Computed values

surface reaction CH₃CH₂OH_ads → CH₃CH₂O_ads + H_ads on single-crystal Cu(111) by rev-vdW-DF2 (remark: not checked against measurements) → reaction energy (each species adsorbed separately) -0.09 eV
reaction Mo(HN(CH3)2)(N(CH3)2)(NH2)* → Mo(N(CH3)2)(NH2)* + HN(CH3)2* on Mo/N-terminated β-Mo2N(001) by optB88-vdW//rev-vdW-DF2 (remark: this method puts whole depositions too far uphill) → reaction energy (each species adsorbed separately) -0.22 eV
amorphous Al₂O₃ with 7.2 OH per 100 Å² of surface, reaction MoF6 → MoF5* + F* at a full inhibitor layer of acetic acid (bound by AcOH + OH* → C2H3O2* + H2O; 5.4 per nm²), less one molecule per cell,, 1.11 nm² supercell by HSE06-D3(BJ)//r2SCAN+rVV10 (remark: not checked against measurements; one patch of a glass that a learned potential made; other bonds change too; the reference layer relaxed to a lower form; the slab has a lower form) → reaction energy (from the separated reactants to the adsorbed products) 0.83 eV
TiC (100), bare, reaction HfCl4 → HfCl3* + Cl* at a full inhibitor layer of butanethiol (bound by BuSH → C4H9S* + H*; 2.5 per nm²), 1.21 nm² supercell by r2SCAN+rVV10 (remark: not checked against measurements) → reaction energy (from the separated reactants to the adsorbed products) -1.81 eV
elementary step SiBr₂I* → SiBr₂* + I* on Si-terminated MoSi₂(101̄1) (hexagonal phase) by RPBE//rev-vdW-DF2 (remark: not checked against measurements; the surface itself rearranges) → reaction energy (each species adsorbed separately) -0.78 eV
SiH₃OC(CH₃)(CHC(CH₃)(O))(a) fragmentation to acac(a) + SiH₃(a) on (111)-oriented CoSi₂ with a terminating layer of Si, acac: acetylacetonate by RPBE//rev-vdW-DF2 (remark: not checked against measurements; a lower, chelated state may have been missed) → reaction energy (each species adsorbed separately) -0.85 eV
Cl atom transfer from adsorbed AlCl₂I to the Al-terminated Al₃Ti(110) surface, leaving AlClI* by optB88-vdW//rev-vdW-DF2 (remark: this method puts whole depositions too far uphill) → reaction energy (each species adsorbed separately) 0.17 eV
reaction Ta(CH3O)* → Ta* + CH3O* on N-terminated ε-TaN(10-11) by rev-vdW-DF2 (remark: this method puts whole depositions too far uphill) → reaction energy (each species adsorbed separately) 0.48 eV
scission of surface-bound CH₂CO into surface-bound CH₂ and CO on Mo(110) by rev-vdW-DF2 (remark: not checked against measurements) → reaction energy (each species adsorbed separately) -0.02 eV
the reaction TiCl3* → TiCl2* + Cl* on Si-terminated TiSi(210) (axes b < c < a) by r2SCAN+rVV10//rev-vdW-DF2 (remark: this method puts whole depositions too far uphill) → reaction energy (each species adsorbed separately) 0.50 eV
the reaction CH2CH* → CH2* + CH* on Si-terminated NbSi2(10-12) by r2SCAN+rVV10//rev-vdW-DF2 (remark: not checked against measurements) → reaction energy (each species adsorbed separately) -0.33 eV
F atom transfer from adsorbed SiHF₂ to the Si-terminated NiSi₂(111) surface, leaving SiHF* by RPBE//rev-vdW-DF2 (remark: not checked against measurements) → reaction energy (each species adsorbed separately) 0.11 eV
(2×1)-reconstructed Si(100) carrying one Cl on every dimer atom, etch step (*Ge)SiCl3 → *GeCl + SiCl2(g) (SiCl2 leaving; once the site has reacted with 2 Cl2; Ge in place of three of the site's Si neighbours), 1.18 nm² surface cell by HSE06-D3(BJ)//r2SCAN+rVV10 (remark: r2SCAN+rVV10 missed its lab check on desorption; includes the strain of a crowded layer) → reaction energy (to the separated products) 1.38 eV
surface reaction CH₃C(O)NCH_ads → CH₃C(O)NC_ads + H_ads on single-crystal Ru(101̄5) by optB88-vdW//rev-vdW-DF2 (remark: not checked against measurements) → reaction energy (each species adsorbed separately) -0.38 eV
elementary step SiH₃SiHSiH₃* → SiH₃SiH* + SiH₃* on CoSi(100) with mixed Co/Si termination by optB88-vdW//rev-vdW-DF2 (remark: not checked against measurements) → reaction energy (each species adsorbed separately) 0.41 eV
amorphous SiO2 with 4.1 OH per nm², reaction O-[C3H9Si]* + MoO2Cl2 → O-MoOCl2(O[C3H9Si])* at a full inhibitor layer of (dimethylamino)trimethylsilane (bound by SiMe3(NMe2) + H* → SiC3H9* + C2H7N; 2.8 per nm²), 1.45 nm² cell by r2SCAN+rVV10 (remark: not checked against measurements; one patch of a glass that a learned potential made; the slab has a lower form) → reaction energy (from the separated reactants to the adsorbed products) -0.38 eV